Simulation summary

According to MACE-MPA-0 (machine-learned potential), monoclinic copper tin sulfide Cu2SnS3 (Cc) ((100)-plane biaxial strain: +1.6%) has a strain-induced change in total energy of 3.823 meV atom⁻¹ and an avg. in-plane stress (+ = tension) of 1.837 GPa.